r²SCAN+rVV10 run on otherwise H-covered Si(110), band of the Ge-Si stretch of SiH2 bonded to Cl and Ge (one mode per cell) at the reacting site before the step SiH2Cl* → SiH* + HCl(g) (at two bonded surface atoms (Ge-SiH2Cl and Ge-H)), 1.3 nm² cell (remark: not checked against measurements; less sure, as it couples to atoms that were held) finished: infrared band strength per cell for out-of-plane polarisation = 0.0 km/mol
PBEsol run on β-Si₃N₄(0001) with 6.0 NH₂/nm² and 6.0 NH/nm², band of the scissor of CH2 bonded to C and N (mixed with the antisymmetric deformation of CH3 bonded to C; the lower in wavenumber of 2 such; one mode per cell) at the reacting site before the step N-Hf(NH2)(NEtMe)2* + NH3 → N-Hf(NH2)2(NEtMe)* + HNEtMe (earlier: Hf(NEtMe)4 binds at N-H and loses NEtMe as HNEtMe, then NH3 replaces the grafted group's NEtMe with NH2, releasing HNEtMe), 1.5 nm² surface cell (remark: not checked against measurements) finished: infrared band strength per cell for out-of-plane polarisation = 0.0 km/mol
PBEsol run on hydroxylated (101) face of α-cristobalite SiO₂ with 4.9 OH nm⁻² present as single silanols, band of the O-H stretch of OH bonded to Si (one mode per cell) at the reacting site after the step O-SiMe3* + BCl3 → O-BCl2* + SiMe3Cl (earlier: SiMe3(NMe2) binds at O-H and loses NMe2 as HNMe2), 1.6 nm² surface cell (remark: not checked against measurements; the product may have lower forms; rough, from few k-points) finished: per-cell infrared absorption intensity summed over x and y in the surface plane = 160 km/mol
rev-vdW-DF2 run on bare monoclinic HfO2(-111), band of the rock of CH3 bonded to Si (the 2nd highest in wavenumber of 3 such; one mode per cell) at the reacting site after the step SiMe2(NMe2)2 → SiMe2(NMe2)* + NMe2*, 1.3 nm² cell (remark: not checked against measurements; the product may have lower forms) finished: infrared band strength per cell for out-of-plane polarisation = 0.0 km/mol
r²SCAN+rVV10 run on clean Si0.5Ge0.5(001)-2×1, band of the wag of AsH2 bonded to Si (one mode per cell) at the reacting site after the step AsH3(g) → AsH2* + H* (at the two atoms of one dimer (bare Si and bare Si)), 2.5 nm² cell (remark: not checked against measurements; the product may have lower forms) finished: infrared band strength per cell for out-of-plane polarisation = 4.0 km/mol
PBEsol run on hydroxylated α-Al₂O₃(0001) with a bridging OH density of 15.3 nm⁻², band of the bend of OH bonded to two Al (the highest in wavenumber of 3 such; 6 modes per cell) at the reacting site before the step O-H* + HfBr4 → O-HfBr3* + HBr, 1.4 nm² surface cell (remark: not checked against measurements; rough, from few k-points) finished: per-cell infrared absorption intensity summed over x and y in the surface plane = 990 km/mol
rev-vdW-DF2 run on bare Cu(111) surface, band of the antisymmetric N-C stretch of CH3 bonded to N (mixed with the rock of CH3 bonded to N; the higher in wavenumber of 2 such; one mode per cell) at the reacting site after the step SiMe3(NMe2) → SiMe3* + NMe2*, 0.9 nm² surface cell (remark: not checked against measurements; the product may have lower forms) finished: infrared band strength per cell for out-of-plane polarisation = 0.0 km/mol
PBEsol run on Ru(0001), with a quarter layer of O in hcp hollows (2×2), band of the rock of CH3 bonded to C (the higher in wavenumber of 2 such; one mode per cell) at the reacting site after the step Pt(MeCp)Me3 → Pt(MeCp)Me2* + Me*, 1.0 nm² cell (remark: not checked against measurements; the product may have lower forms) finished: infrared band strength per cell for out-of-plane polarisation = 3.8 km/mol
PBEsol run on hydroxylated monoclinic ZrO2(-111), with 4.5 bridging OH per nm², band of the symmetric Mo-O stretch of O bonded to Mo and Zr (one mode per cell) at the reacting site after the step O-H* + MoO2Cl2 → O-MoO2Cl* + HCl, 1.3 nm² cell (remark: not checked against measurements; the product may have lower forms) finished: infrared band strength per cell for out-of-plane polarisation = 46 km/mol
PBEsol run on a-InGaZnO₄ terminated by OH at an areal density of 6.9 nm⁻², band of the W-F stretch of F bonded to W (one mode per cell) at the reacting site after the step O-WF5* + H2O → O-WF4(OH)* + HF (earlier: WF6 binds at O-H and loses F as HF), 1.2 nm² surface cell (remark: not checked against measurements; one small patch, and a learned potential made the glass; the product may have lower forms; rough, from few k-points) finished: per-cell infrared absorption intensity summed over x and y in the surface plane = 300 km/mol
r²SCAN+rVV10 run on bare GaN(101̄0), band of the Hf-Cl stretch of Cl bonded to Hf (one mode per cell) at the reacting site after the step HfCl4 → HfCl3* + Cl*, 1.0 nm² surface cell (remark: not checked against measurements; the product may have lower forms; less sure, as it couples to atoms that were held) finished: infrared band strength per cell for out-of-plane polarisation = 24 km/mol
PBEsol run on bare Ir(111) surface, band of the symmetric C-H stretch of CH3 bonded to Si (3 modes per cell) at the reacting site before the step Cl* + SiMe3* → SiMe3Cl (earlier: SiMe3Cl dissociates at its bond to Cl), 1.0 nm² surface cell (remark: not checked against measurements) finished: infrared band strength per cell for out-of-plane polarisation = 0.1 km/mol